Calculated properties

| Crystal | Symmetry | Theory | Remark | Electron effective mass [m_e] |
|---|---|---|---|---|
| Zn3CdO4 | P-43m | DFT-PBEsol | doubtful: the gap is so narrow that the bands may be inverted | 0.05 |
| InScO3 | R32 | DFT-PBE | - | 0.36 |